When the band of the antisymmetric N-H stretch of hydrogen-bonded NH2 bonded to Si (mixed with the antisymmetric N-H stretch of weakly hydrogen-bonded NH2 bonded to Si; one mode per cell) at the reacting site after the step Ru(dmbd)(CO)3 → Ru(dmbd)(CO)2* + CO (dmbd = 2,3-dimethylbutadiene) on β-Si3N4(0001) with 6.0 NH2/nm² and 6.0 NH/nm² (cell area 1.5 nm²) is calculated with DFT (PBEsol) (remark: the product may have lower forms), the ⟨d⟩ of the stretching bonds is 1.021 Å.
We ran r²SCAN+rVV10 on the band of the O-H stretch of hydrogen-bonded OH bonded to two Al (the higher in wavenumber of 2 such; one mode per cell) at the reacting site after the step O-H* + HfCl4 → O-HfCl3* + HCl on Al2O3 (amorphous, surface OH: 7.2 nm⁻²) (cell area 1.1 nm²) (remark: one small patch, and a learned potential made the glass; other bonds also changed, which the equation doesn't show; the product may have lower forms) and found that its ⟨d⟩ of the stretching bonds is 0.980 Å, its Cartesian force constant of the bonded pair projected onto the bond axis is 41.1 eV/Å² and its H···O H-bond distance is 1.80 Å.
When the band of the antisymmetric Ga-C stretch of CH3 bonded to Ga (one mode per cell) at the reacting site after the step Ga(CH3)3(g) → Ga(CH3)2* + CH3* (at two bonded surface atoms (bare Si and bare Si)) on Si(110) covered with hydrogen except at the reacting site (cell area 1.3 nm²) is calculated with r²SCAN+rVV10 (remark: the product may have lower forms), the ⟨d⟩ of the stretching bonds is 1.969 Å and the Cartesian force constant of the bonded pair projected onto the bond axis is 11.2 eV/Å².
When the band of the antisymmetric Si-C stretch of CH3 bonded to Si (mixed with the rock of CH3 bonded to Si; the higher in wavenumber of 2 such; 2 modes per cell) at the reacting site after the step SiMe3(NMe2) → SiMe3* + NMe2* on bare GaN(10-10) (1.0 nm² cell) is calculated with DFT (PBEsol) (remark: the product may have lower forms), the ⟨d⟩ of the stretching bonds is 1.872 Å.
We ran r²SCAN+rVV10 on the band of the Al-O stretch of O bonded to Al, C and Ru (one mode per cell) at the reacting site after the step AlMe2(OiPr) → AlMe(OiPr)* + Me* on clean Ru(0001) (cell area 1.0 nm²) (remark: the product may have lower forms) and found that its ⟨d⟩ of the stretching bonds is 1.803 Å, its Cartesian force constant of the bonded pair projected onto the bond axis is 11.6 eV/Å² and its relative contribution of the named vibration to the band is 48 %.
We ran r²SCAN+rVV10 on the band of the O-H stretch of hydrogen-bonded OH bonded to Hf and Si (one mode per cell) at the reacting site before the step O-HfCl3* + HCOOH → O-HfCl2(O2CH)* + HCl (earlier: HfCl4 binds at O-H and loses Cl as HCl) on α-cristobalite SiO2(101) with 4.9 single silanols per nm² (1.6 nm² cell) and found that its ⟨d⟩ of the stretching bonds is 0.978 Å, its Cartesian force constant of the bonded pair projected onto the bond axis is 42.9 eV/Å² and its H···O H-bond distance is 2.15 Å.
When the band of the Mo-Cl stretch of Cl bonded to Mo (one mode per cell) at the reacting site after the step MoO2Cl2 → MoO2Cl* + Cl* on bare (110) facet of GaAs (cell area 1.4 nm²) is calculated with DFT (PBEsol) (remark: the product may have lower forms), the ⟨d⟩ of the stretching bonds is 2.229 Å.
We ran rev-vdW-DF2 on the band of the C-H stretch of CH2 bonded to C and two Rh (mixed with the C-H stretch of CH3 bonded to C; the higher in wavenumber of 2 such; one mode per cell) at the reacting site before the step Et* + H* → C2H6 (earlier: C2H6 dissociates at a bond to H) on clean Rh(111) (cell area 1.0 nm²) and found that its ⟨d⟩ of the stretching bonds is 1.106 Å.
When the band of the antisymmetric Si-C stretch of CH3 bonded to Si (mixed with the rock of CH3 bonded to Si; 2 modes per cell) at the reacting site after the step SiMe3(NMe2) → SiMe3* + NMe2* on clean Cu(111) (cell area 0.9 nm²) is calculated with DFT (PBEsol) (remark: the product may have lower forms), the ⟨d⟩ of the stretching bonds is 1.897 Å.
We ran DFT (PBEsol) on the band of the antisymmetric C-H stretch of CH3 bonded to Ga (2 modes per cell) at the reacting site after the step GaMe3 → GaMe2* + Me* on bare Mo(110) (1.1 nm² cell) (remark: the product may have lower forms) and found that its ⟨d⟩ of the stretching bonds is 1.101 Å.
When the band of the O-H stretch of OH bonded to two Ga (one mode per cell) at the reacting site after the step O-GaMe2* + H2O → O-GaMe(OH)* + CH4 (earlier: GaMe3 binds at O-H and loses Me as CH4) on InGaZnO4 (amorphous, surface OH: 6.9 nm⁻²) (cell area 1.2 nm²) is calculated with DFT (PBEsol) (remark: one small patch, and a learned potential made the glass; the product may have lower forms), the ⟨d⟩ of the stretching bonds is 0.972 Å.
When the band of the Hf-O stretch of O bonded to Hf and three Zr (mixed with the Zr-O stretch of O bonded to Hf and three Zr; Zr-O stretch of O bonded to Hf and Zr; one mode per cell) at the reacting site before the step O-H* + O-HfCl3* → (O)2HfCl2* + HCl (earlier: HfCl4 binds at O-H and loses Cl as HCl) on hydroxylated monoclinic ZrO2(-111) (bridging OH density 4.5 nm⁻²) (cell area 1.3 nm²) is calculated with DFT (PBEsol), the ⟨d⟩ of the stretching bonds is 2.092 Å.
We ran r²SCAN+rVV10 on the band of the symmetric Ni-Cl stretch of Cl bonded to three Ni (mixed with the motion of the slab's own bonds; one mode per cell) at the reacting site after the step MoO2Cl2 → MoO2Cl* + Cl* on clean Ni(111) (cell area 0.8 nm²) (remark: the product may have lower forms) and found that its ⟨d⟩ of the stretching bonds is 2.286 Å, its Cartesian force constant of the bonded pair projected onto the bond axis is 3.4 eV/Å² and its relative contribution of the named vibration to the band is 67 %.
We ran DFT (PBEsol) on the band of the symmetric C-H stretch of CH3 bonded to N (6 modes per cell) at the reacting site after the step Hf(NMe2)4 → Hf(NMe2)3* + NMe2* on bare (10-10) facet of AlN (cell area 0.9 nm²) (remark: the product may have lower forms) and found that its ⟨d⟩ of the stretching bonds is 1.112 Å.
We ran rev-vdW-DF2 on the band of the antisymmetric Si-C stretch of CH3 bonded to Si (mixed with the rock of CH3 bonded to Si; skeletal bend at Si bonded to two C, N and O; one mode per cell) at the reacting site after the step SiMe2(NMe2)2 → SiMe2(NMe2)* + NMe2* on bare monoclinic HfO2 (-111) slab (cell area 1.3 nm²) (remark: the product may have lower forms) and found that its ⟨d⟩ of the stretching bonds is 1.862 Å.